## tetragonal PbTiO3 in P4mm, interstitial F
HSE06 results
remark: the guest may have taken a host atom's site; this charge state isn't settled
nearest-neighbour F–Ti distance, charge state +3: 1.88 Å